DFT results

amorphous 5:1:3 indium-gallium-zinc oxide, O atom (bonded to 2 In, 1 Ga and 1 Zn at 1.85 to 2.34 Å), defect-free, melt-quenched sample 1
functional: r2SCAN with semicore states
remark: such values missed their lab check; a learned potential made the glass
quadrupole coupling C_Q of ¹⁷O: -2.69 MHz

clean TiN (100) facet, reaction C6H18NSi2* + H2 → SiMe3(NHSiMe3) + H* at a full inhibitor layer of hexamethyldisilazane (bound by SiMe3(NHSiMe3) → Si2C6H18N* + ½ H2; 1.7 per nm²), lateral cell area 1.78 nm², under 10 Pa of gas
functional: transition-state theory on optB88-vdW//r2SCAN+rVV10
remark: r2SCAN+rVV10 missed its lab check on layers' densities and losses
log10 of the net rate per site in s⁻¹, ignoring competing reactions (150 °C): -8.3
log10 of the net rate per site in s⁻¹, ignoring competing reactions (250 °C): -4.4
log10 of the net rate per site in s⁻¹, ignoring competing reactions (350 °C): -1.9
log10 of the net rate per site in s⁻¹, ignoring competing reactions (450 °C): -0.5